First-principles data

orthorhombic Ba2AgSi3 [Fddd], V_Si defect, 32h position, fractional coordinates 0.11, 0.3, 0.88, optimal growth conditions for forming this defect by r²SCAN with HSE06 band edges (remark: further charges may be stable) -> defect formation energy at mid-gap 1.49 eV
monoclinic Sr2TaN3 [C2/c], Ti_Ta defect, at the allowed chemical potentials that minimize its formation energy by r²SCAN with HSE06 band edges -> defect formation energy at mid-gap 0.35 eV